formula, space group, functional, calculated band gap [eV]
W2Se3Te, P-6m2, TPSSh, 1.13